First-principles data

We ran r2SCAN meta-GGA on B2 InY [Pm-3m, No. 221] (remark: without LO-TO splitting) and found that its highest-frequency Γ mode without LO–TO splitting is 131 cm⁻¹. When InAlPCl [R3m, No. 160] is calculated with PBE+D3(BJ) (remark: without LO-TO splitting), the highest-frequency Γ mode without LO–TO splitting is 379 cm⁻¹. We ran SevenNet-0 (machine-learned potential) on CdZnSeTe [P3m1] (remark: without LO-TO splitting) and found that its highest-frequency Γ mode without LO–TO splitting is 178 cm⁻¹. When cesium hexachlorogermanate [Fm-3m, No. 225] is calculated with GGA-PBE (remark: without LO-TO splitting), the highest-frequency Γ mode without LO–TO splitting is 284 cm⁻¹.